PBEsol gives Ta3B2S [P63/mmc, no. 194] an elastic constant C33 of 365.1 GPa, an elastic constant C44 of 175.9 GPa, a Poisson's ratio (Hill average) of 0.241, a longitudinal speed of sound in a polycrystal of 5.697 km/s, a transverse speed of sound in a polycrystal of 3.328 km/s and an elastic Debye temperature of 466.5 K.
r2SCAN predicts that Sr2ScRuO6 [Fm-3m] (on the lattice of Ba2ScRuO6) has a calculated band gap of 0.7 eV.